DFT results

Q: What does HISS give for Ba2N2Br [C2/c] (-2.4% uniaxial strain along [100], other dimensions held)?
A: The N(E) within ~0.2 eV of EF is 0.145 states/eV per atom, the strain energy per atom is 3.260 meV atom⁻¹ and the uniaxial stress (+ tensile, − compressive) is -1.778 GPa.